Computed values

orthorhombic CaCo2B6 (calcium cobalt boride) (space group Immm, #71); r²SCAN; density 4.69 g/cm³; cohesive energy 5.76 eV/atom; states at Fermi level 0.198 per eV per atom
tetragonal ZrSi2 (zirconium silicide) (space group P4_2/nmc, #137), (2 0 3) surface plane; r²SCAN; work function 4.2 eV [lab value: ZrSi2 (Cmcm): work function = 3.95 eV]
triclinic OsW2Te4 (osmium tungsten telluride) (space group P-1, #2); HSE06; theoretical least direct gap 1.08 eV
hexagonal Zr3BeB5 (zirconium beryllium boride) (space group P-62m, #189), (10-10) surface plane; r²SCAN; surface energy 3.4 J/m2
Hf2(O2)F6 (space group Cmmm); r2SCAN+rVV10; formation energy -3.4 eV/atom
monoclinic MgMnF4 (magnesium manganese fluoride) (space group P2_1/c, #14); r2SCAN+U; volume 12 Å³/atom
tetragonal Zn2GaTaN4 (zinc gallium tantalum nitride) (space group I-4, #82), carriers: electrons; PBEsol, with the gap widened to HSE06's; electronic permittivity with the gap widened to HSE06's 5.8; static permittivity with the gap widened to HSE06's 11.5
corundum (Al2O3); r²SCAN; energy given off in reacting with ice 0.31 eV per molecule; mass that the first step takes up from ice 17.7 %